First-principles data

crystal, system, method, remark, result
adsorbate-free anatase TiO2(101), "ordered monolayer of the carboxylic acid C7H6O2 (R-COOH → RCOO* + H*, R = phenyl, H* on a surface anion), 2-molecule cell, 5.17 molecules/nm²", rev-vdW-DF2, "this kind of calculation missed its lab check; protons moved, so the layer isn't quite the equation's product", "d_SAM (top uncoated-surface atom to top adsorbate atom, excl. H) 6.3 Å"
unmodified TiN (100) surface, "ordered monolayer of the carboxylic acid C13H26O2 (R-COOH → RCOO* + ½ H2, R = dodecyl), 1-molecule cell, 3.74 molecules/nm²", optB88-vdW on rev-vdW-DF2 geometries, not checked against measurements, SAM formation energy per molecule vs the unfunctionalized surface and gas-phase precursor (negative if exothermic) -3.79 eV